BaCuTe2O7 in Ama2, at 300 kelvin
functional: r2SCAN meta-GGA
median speed of the phonons responsible for heat conduction along the hardest heat-flow direction: 1.8 km/s
median τph (heat carriers, lowest-κ direction): 26 ps

Cu2MoSe4 (copper molybdenum selenide) in I-42m, at 600 kelvin
functional: r2SCAN+rVV10
median speed of the phonons responsible for heat conduction along the hardest heat-flow direction: 1.2 km/s
median τph (heat carriers, lowest-κ direction): 22 ps